{"compound": "CeNF", "space_group": "R-3m", "system": "+5.4% shear strain between [1-100] and [0001]", "method": "HSE06 hybrid DFT", "calculated bandgap [eV]": 2.19}